Computed values

According to r2SCAN, VRu2Rh (space group Cmcm) has an elastic shear modulus of 134 GPa and an elastic modulus (E) of 347 GPa.
At the r2SCAN level, tetragonal Ru4V2SiAs (space group P4/mmm) shows a theoretical E_gap of 0.0 eV.
According to r2SCAN, monoclinic ordered CsAgLaBr0.5Cl4.5 (space group C2) has a net magnetization of 0.0 μB/atom.
According to PBE, PrAlSi (space group I41md) (no spin) has a bulk elastic modulus of 83 GPa.